Relaxed structures from a DFT study of these cases, among others:
- a bilayer of ZrSSe (Se-Zr-S from the bottom) on GaSe in AbbA BaC stacking; sites lettered from the bottom, anions in capitals, strained to a common lattice
- a bilayer of ZrSSe (Se-Zr-S from the bottom) on GaSe in AbbA CbA stacking; sites lettered from the bottom, anions in capitals, strained to a common lattice
- a bilayer of ZrSSe (Se-Zr-S from the bottom) on GaSe midway between AbbA BaC and AbbA CbA stacking; sites lettered from the bottom, anions in capitals, strained to a common lattice
- a bilayer of ZrSSe (Se-Zr-S from the bottom) on GaSe in AbbA AcB stacking; sites lettered from the bottom, anions in capitals, strained to a common lattice
- a bilayer of ZrSSe (Se-Zr-S from the bottom) on GaSe sliding from AbbA BaC to AbbA CbA stacking; sites lettered from the bottom, anions in capitals, strained to a common lattice
- a bilayer of ZrSSe (Se-Zr-S from the bottom) on GaSe with its upper layer shifted 1/6 of the cell's long diagonal from AbbA AcB stacking; sites lettered from the bottom, anions in capitals, strained to a common lattice
- a bilayer of ZrSSe (Se-Zr-S from the bottom) on GaSe with its upper layer shifted 5/12 of the cell's long diagonal from AbbA AcB stacking; sites lettered from the bottom, anions in capitals, strained to a common lattice
- a bilayer of ZrSSe (Se-Zr-S from the bottom) on GaSe with its upper layer shifted 7/12 of the cell's long diagonal from AbbA AcB stacking; sites lettered from the bottom, anions in capitals, strained to a common lattice

They can include metastable forms, forms that only their symmetry keeps from distorting, and reference structures, such as a clean host or a free molecule. Many lattices were held, and may come from another functional.

A free-standing sheet (2 Ga, 1 S, 3 Se and 1 Zr atoms), relaxed in r2SCAN+rVV10:
7
Lattice="3.2411 -1.8713 0 3.2411 1.8713 0 0 0 25" pbc="T T F"
Se 0 0 6.716
Ga 2.161 0 7.882
Ga 2.161 0 10.314
Se 0 0 11.482
Se 0 0 15.296
Zr 4.321 0 16.911
S 2.161 0 18.295

A free-standing sheet (2 Ga, 1 S, 3 Se and 1 Zr atoms), relaxed in r2SCAN+rVV10 with the layers' lateral shift held:
7
Lattice="3.2411 -1.8713 0 3.2411 1.8713 0 0 0 25" pbc="T T F"
Se 0.009 0 6.833
Ga 2.17 0 8
Ga 2.154 0 10.432
Se 6.471 0 11.6
Se 1.085 0 15.165
Zr 5.397 0 16.781
S 3.241 0 18.164

A free-standing sheet (2 Ga, 1 S, 3 Se and 1 Zr atoms), relaxed in r2SCAN+rVV10:
7
Lattice="3.2411 -1.8713 0 3.2411 1.8713 0 0 0 25" pbc="T T F"
Se 0 0 6.993
Ga 2.161 0 8.16
Ga 2.161 0 10.592
Se 0 0 11.759
Se 2.161 0 15.039
Zr 0 0 16.656
S 4.321 0 18.039

A free-standing sheet (2 Ga, 1 S, 3 Se and 1 Zr atoms), relaxed in r2SCAN+rVV10 with the layers' lateral shift held:
7
Lattice="3.2411 -1.8713 0 3.2411 1.8713 0 0 0 25" pbc="T T F"
Se 6.479 0 6.968
Ga 2.158 0 8.135
Ga 2.164 0 10.567
Se 0.003 0 11.734
Se 2.699 0 15.049
Zr 0.542 0 16.666
S 4.862 0 18.049

A free-standing sheet (2 Ga, 1 S, 3 Se and 1 Zr atoms), relaxed in r2SCAN+rVV10 with the layers' lateral shift held:
7
Lattice="3.2411 -1.8713 0 3.2411 1.8713 0 0 0 25" pbc="T T F"
Se 0.001 0 6.961
Ga 2.161 0 8.127
Ga 2.162 0 10.56
Se 6.48 0 11.727
Se 3.241 0 15.052
Zr 1.081 0 16.668
S 5.401 0 18.052

A free-standing sheet (2 Ga, 1 S, 3 Se and 1 Zr atoms), relaxed in r2SCAN+rVV10 with the layers' lateral shift held:
7
Lattice="3.2411 -1.8713 0 3.2411 1.8713 0 0 0 25" pbc="T T F"
Se 0.005 0 7
Ga 2.165 0 8.166
Ga 2.158 0 10.599
Se 6.476 0 11.765
Se 3.783 0 15.008
Zr 1.619 0 16.624
S 5.941 0 18.008

A free-standing sheet (2 Ga, 1 S, 3 Se and 1 Zr atoms), relaxed in r2SCAN+rVV10:
7
Lattice="3.2411 -1.8713 0 3.2411 1.8713 0 0 0 25" pbc="T T F"
Se 0 0 7.045
Ga 2.161 0 8.212
Ga 2.161 0 10.644
Se 0 0 11.81
Se 4.321 0 14.97
Zr 2.161 0 16.587
S 0 0 17.97

A free-standing sheet (2 Ga, 1 S, 3 Se and 1 Zr atoms), relaxed in r2SCAN+rVV10 with the layers' lateral shift held:
7
Lattice="3.2411 -1.8713 0 3.2411 1.8713 0 0 0 25" pbc="T T F"
Se 6.473 0 6.842
Ga 2.152 0 8.009
Ga 2.167 0 10.441
Se 0.012 0 11.608
Se 5.398 0 15.153
Zr 3.245 0 16.769
S 1.081 0 18.152

A free-standing sheet (2 Ga, 1 S, 3 Se and 1 Zr atoms), relaxed in rev-vdW-DF2:
7
Lattice="3.2461 -1.8741 0 3.2461 1.8741 0 0 0 26" pbc="T T F"
Se 0 0 7.208
Ga 2.164 0 8.406
Ga 2.164 0 10.856
Se 0 0 12.057
Se 0 0 15.778
Zr 4.328 0 17.408
S 2.164 0 18.79

A free-standing sheet (2 Ga, 1 S, 3 Se and 1 Zr atoms), relaxed in rev-vdW-DF2 with the layers' lateral shift held:
7
Lattice="3.2461 -1.8741 0 3.2461 1.8741 0 0 0 26" pbc="T T F"
Se 0.011 0 7.325
Ga 2.175 0 8.523
Ga 2.155 0 10.973
Se 6.479 0 12.173
Se 1.087 0 15.648
Zr 5.405 0 17.278
S 3.247 0 18.66

A free-standing sheet (2 Ga, 1 S, 3 Se and 1 Zr atoms), relaxed in rev-vdW-DF2:
7
Lattice="3.2461 -1.8741 0 3.2461 1.8741 0 0 0 26" pbc="T T F"
Se 0 0 7.478
Ga 2.164 0 8.676
Ga 2.164 0 11.126
Se 0 0 12.328
Se 2.164 0 15.53
Zr 0 0 17.163
S 4.328 0 18.543

A free-standing sheet (2 Ga, 1 S, 3 Se and 1 Zr atoms), relaxed in rev-vdW-DF2 with the layers' lateral shift held:
7
Lattice="3.2461 -1.8741 0 3.2461 1.8741 0 0 0 26" pbc="T T F"
Se 6.489 0 7.458
Ga 2.16 0 8.656
Ga 2.168 0 11.105
Se 0.003 0 12.306
Se 2.704 0 15.535
Zr 0.543 0 17.167
S 4.869 0 18.548

A free-standing sheet (2 Ga, 1 S, 3 Se and 1 Zr atoms), relaxed in rev-vdW-DF2 with the layers' lateral shift held:
7
Lattice="3.2461 -1.8741 0 3.2461 1.8741 0 0 0 26" pbc="T T F"
Se 0.002 0 7.454
Ga 2.166 0 8.652
Ga 2.164 0 11.102
Se 6.489 0 12.302
Se 3.246 0 15.533
Zr 1.082 0 17.164
S 5.41 0 18.546

A free-standing sheet (2 Ga, 1 S, 3 Se and 1 Zr atoms), relaxed in rev-vdW-DF2 with the layers' lateral shift held:
7
Lattice="3.2461 -1.8741 0 3.2461 1.8741 0 0 0 26" pbc="T T F"
Se 0.007 0 7.497
Ga 2.171 0 8.695
Ga 2.159 0 11.146
Se 6.483 0 12.345
Se 3.789 0 15.483
Zr 1.622 0 17.114
S 5.95 0 18.496

A free-standing sheet (2 Ga, 1 S, 3 Se and 1 Zr atoms), relaxed in rev-vdW-DF2:
7
Lattice="3.2461 -1.8741 0 3.2461 1.8741 0 0 0 26" pbc="T T F"
Se 0 0 7.544
Ga 2.164 0 8.742
Ga 2.164 0 11.192
Se 0 0 12.391
Se 4.328 0 15.443
Zr 2.164 0 17.075
S 0 0 18.457

A free-standing sheet (2 Ga, 1 S, 3 Se and 1 Zr atoms), relaxed in rev-vdW-DF2 with the layers' lateral shift held:
7
Lattice="3.2461 -1.8741 0 3.2461 1.8741 0 0 0 26" pbc="T T F"
Se 6.481 0 7.333
Ga 2.153 0 8.531
Ga 2.173 0 10.981
Se 0.014 0 12.181
Se 5.405 0 15.638
Zr 3.251 0 17.268
S 1.082 0 18.65

A free-standing sheet (2 Ga, 1 S, 3 Se and 1 Zr atoms), relaxed in optB86b-vdW:
7
Lattice="3.24 -1.8706 0 3.24 1.8706 0 0 0 26" pbc="T T F"
Se 0 0 7.207
Ga 2.16 0 8.407
Ga 2.16 0 10.852
Se 0 0 12.054
Se 0 0 15.772
Zr 4.32 0 17.404
S 2.16 0 18.79

A free-standing sheet (2 Ga, 1 S, 3 Se and 1 Zr atoms), relaxed in optB86b-vdW with the layers' lateral shift held:
7
Lattice="3.24 -1.8706 0 3.24 1.8706 0 0 0 26" pbc="T T F"
Se 0.011 0 7.324
Ga 2.171 0 8.524
Ga 2.151 0 10.969
Se 6.467 0 12.171
Se 1.085 0 15.643
Zr 5.395 0 17.276
S 3.24 0 18.661

A free-standing sheet (2 Ga, 1 S, 3 Se and 1 Zr atoms), relaxed in optB86b-vdW:
7
Lattice="3.24 -1.8706 0 3.24 1.8706 0 0 0 26" pbc="T T F"
Se 0 0 7.476
Ga 2.16 0 8.675
Ga 2.16 0 11.121
Se 0 0 12.324
Se 2.16 0 15.526
Zr 0 0 17.161
S 4.32 0 18.546

A free-standing sheet (2 Ga, 1 S, 3 Se and 1 Zr atoms), relaxed in optB86b-vdW with the layers' lateral shift held:
7
Lattice="3.24 -1.8706 0 3.24 1.8706 0 0 0 26" pbc="T T F"
Se 6.476 0 7.455
Ga 2.156 0 8.655
Ga 2.164 0 11.1
Se 0.004 0 12.302
Se 2.698 0 15.532
Zr 0.542 0 17.166
S 4.86 0 18.551

A free-standing sheet (2 Ga, 1 S, 3 Se and 1 Zr atoms), relaxed in optB86b-vdW with the layers' lateral shift held:
7
Lattice="3.24 -1.8706 0 3.24 1.8706 0 0 0 26" pbc="T T F"
Se 0.002 0 7.451
Ga 2.161 0 8.651
Ga 2.16 0 11.096
Se 6.477 0 12.298
Se 3.24 0 15.53
Zr 1.08 0 17.164
S 5.4 0 18.549

A free-standing sheet (2 Ga, 1 S, 3 Se and 1 Zr atoms), relaxed in optB86b-vdW with the layers' lateral shift held:
7
Lattice="3.24 -1.8706 0 3.24 1.8706 0 0 0 26" pbc="T T F"
Se 0.007 0 7.492
Ga 2.167 0 8.692
Ga 2.155 0 11.138
Se 6.471 0 12.339
Se 3.782 0 15.482
Zr 1.619 0 17.116
S 5.939 0 18.502

A free-standing sheet (2 Ga, 1 S, 3 Se and 1 Zr atoms), relaxed in optB86b-vdW:
7
Lattice="3.24 -1.8706 0 3.24 1.8706 0 0 0 26" pbc="T T F"
Se 0 0 7.539
Ga 2.16 0 8.739
Ga 2.16 0 11.184
Se 0 0 12.384
Se 4.32 0 15.443
Zr 2.16 0 17.077
S 0 0 18.463

A free-standing sheet (2 Ga, 1 S, 3 Se and 1 Zr atoms), relaxed in optB86b-vdW with the layers' lateral shift held:
7
Lattice="3.24 -1.8706 0 3.24 1.8706 0 0 0 26" pbc="T T F"
Se 6.468 0 7.331
Ga 2.148 0 8.531
Ga 2.169 0 10.976
Se 0.015 0 12.179
Se 5.395 0 15.632
Zr 3.245 0 17.265
S 1.08 0 18.651

A free-standing sheet (2 Ga, 1 S, 3 Se and 1 Zr atoms), relaxed in LDA:
7
Lattice="3.1897 -1.8416 0 3.1897 1.8416 0 0 0 25" pbc="T T F"
Se 0 0 6.8
Ga 2.126 0 7.978
Ga 2.126 0 10.382
Se 0 0 11.563
Se 0 0 15.191
Zr 4.253 0 16.809
S 2.126 0 18.184

A free-standing sheet (2 Ga, 1 S, 3 Se and 1 Zr atoms), relaxed in LDA with the layers' lateral shift held:
7
Lattice="3.1897 -1.8416 0 3.1897 1.8416 0 0 0 25" pbc="T T F"
Se 0.009 0 6.919
Ga 2.135 0 8.098
Ga 2.119 0 10.501
Se 6.369 0 11.682
Se 1.067 0 15.057
Zr 5.312 0 16.676
S 3.191 0 18.051

A free-standing sheet (2 Ga, 1 S, 3 Se and 1 Zr atoms), relaxed in LDA:
7
Lattice="3.1897 -1.8416 0 3.1897 1.8416 0 0 0 25" pbc="T T F"
Se 0 0 7.084
Ga 2.126 0 8.262
Ga 2.126 0 10.665
Se 0 0 11.847
Se 2.126 0 14.921
Zr 0 0 16.544
S 4.253 0 17.916

A free-standing sheet (2 Ga, 1 S, 3 Se and 1 Zr atoms), relaxed in LDA with the layers' lateral shift held:
7
Lattice="3.1897 -1.8416 0 3.1897 1.8416 0 0 0 25" pbc="T T F"
Se 6.377 0 7.061
Ga 2.123 0 8.239
Ga 2.13 0 10.643
Se 0.003 0 11.825
Se 2.657 0 14.929
Zr 0.534 0 16.551
S 4.784 0 17.924

A free-standing sheet (2 Ga, 1 S, 3 Se and 1 Zr atoms), relaxed in LDA with the layers' lateral shift held:
7
Lattice="3.1897 -1.8416 0 3.1897 1.8416 0 0 0 25" pbc="T T F"
Se 0.002 0 7.06
Ga 2.128 0 8.238
Ga 2.126 0 10.642
Se 6.376 0 11.824
Se 3.19 0 14.923
Zr 1.064 0 16.544
S 5.316 0 17.918

A free-standing sheet (2 Ga, 1 S, 3 Se and 1 Zr atoms), relaxed in LDA with the layers' lateral shift held:
7
Lattice="3.1897 -1.8416 0 3.1897 1.8416 0 0 0 25" pbc="T T F"
Se 0.008 0 7.112
Ga 2.134 0 8.29
Ga 2.121 0 10.694
Se 6.37 0 11.874
Se 3.723 0 14.862
Zr 1.594 0 16.483
S 5.847 0 17.857

A free-standing sheet (2 Ga, 1 S, 3 Se and 1 Zr atoms), relaxed in LDA:
7
Lattice="3.1897 -1.8416 0 3.1897 1.8416 0 0 0 25" pbc="T T F"
Se 0 0 7.164
Ga 2.126 0 8.342
Ga 2.126 0 10.746
Se 0 0 11.926
Se 4.253 0 14.814
Zr 2.126 0 16.436
S 0 0 17.811

A free-standing sheet (2 Ga, 1 S, 3 Se and 1 Zr atoms), relaxed in LDA with the layers' lateral shift held:
7
Lattice="3.1897 -1.8416 0 3.1897 1.8416 0 0 0 25" pbc="T T F"
Se 6.37 0 6.931
Ga 2.117 0 8.109
Ga 2.134 0 10.513
Se 0.012 0 11.694
Se 5.313 0 15.042
Zr 3.194 0 16.66
S 1.062 0 18.035

A free-standing sheet (2 Ga, 1 S, 3 Se and 1 Zr atoms), relaxed in r2SCAN+rVV10 with the layers' lateral shift held:
7
Lattice="3.2411 -1.8713 0 3.2411 1.8713 0 0 0 25" pbc="T T F"
Se 3.241 1.861 6.913
Ga 2.16 -0.01 8.08
Ga 2.162 0.008 10.512
Se 3.241 -1.858 11.679
Se 3.241 0.464 15.101
Zr 1.081 0.471 16.717
S 5.402 0.469 18.1
